We ran r2SCAN on the hafnium ruthenium phosphide HfRu6P4 (P-6m2, hexagonal) and found that its DOS(E_F) (with SOC) is 0.37 per eV per atom and its E_coh (SOC) is 5.86 eV atom⁻¹.